{"compound": "Be12Zr", "space_group": "I4/mmm", "method": "DFT (PBE)", "density of electronic states g(E) within roughly 0.4 eV on either side of the Fermi level [states/eV per atom]": 0.190}
{"compound": "SnSiGe2", "space_group": "No. 6", "system": "-0.75% equibiaxial strain in (100)", "method": "r2SCAN meta-GGA", "density of electronic states g(E) within roughly 0.4 eV on either side of the Fermi level [states/eV per atom]": 0.043, "energy relative to the unstrained structure [meV/atom]": 1.483, "average in-plane stress (tensile positive) [GPa]": -1.152}
{"compound": "Co5Ag6Cu", "space_group": "P3m1", "system": "-2.4% biaxial strain in the (10-10) plane", "method": "r2SCAN meta-GGA", "density of electronic states g(E) within roughly 0.4 eV on either side of the Fermi level [states/eV per atom]": 0.621, "spin polarization around the Fermi energy [%]": -57.90, "maximum spin magnetic moment on a single atom [Bohr magnetons]": 2.039}
{"compound": "Hg3Cd3STe5", "space_group": "Pmmm", "system": "on the lattice of Pb3Cd3STe5", "method": "r2SCAN meta-GGA", "remark": "doubtful", "density of electronic states g(E) within roughly 0.4 eV on either side of the Fermi level [states/eV per atom]": 0.390}
{"compound": "Ta2W2Se5Te3", "space_group": "P3m1", "system": "-0.75% biaxial strain in the (0001) plane", "method": "r2SCAN meta-GGA", "remark": "doubtful: the average over energy may be far from the value at the Fermi level itself, and can even change the other way", "density of electronic states g(E) within roughly 0.4 eV on either side of the Fermi level [states/eV per atom]": 0.429}
{"compound": "Hf3NbO8", "space_group": "No. 221", "system": "at p = 3 GPa", "method": "DFT (PBEsol)", "remark": "doubtful: the average over energy may be far from the value at the Fermi level itself, and can even change the other way", "density of electronic states g(E) within roughly 0.4 eV on either side of the Fermi level [states/eV per atom]": 0.325}
{"compound": "HfNb3O8", "space_group": "No. 25", "method": "r2SCAN meta-GGA", "remark": "doubtful", "density of electronic states g(E) within roughly 0.4 eV on either side of the Fermi level [states/eV per atom]": 0.747}
{"compound": "ZrTiGe2", "space_group": "Pmma", "system": "-2% biaxial strain in the (001) plane", "method": "DFT (PBEsol)", "density of electronic states g(E) within roughly 0.4 eV on either side of the Fermi level [states/eV per atom]": 0.498, "energy relative to the unstrained structure [meV/atom]": 11.74, "average in-plane stress (tensile positive) [GPa]": -5.666}